crystal & space group & method & result \\
\hline
Na$_{2}$NiH$_{5}$ & P4/mmm, no. 123 & r²SCAN & nearest neighbours (Ni–H) 1.52 Å; nearest neighbours (Na–H) 2.44 Å \\
LaBiOTe$_{2}$ & P4/nmm, no. 129 & r2SCAN+rVV10 & nearest neighbours (La–O) 2.43 Å; nearest neighbours (Bi–Te) 2.85 Å \\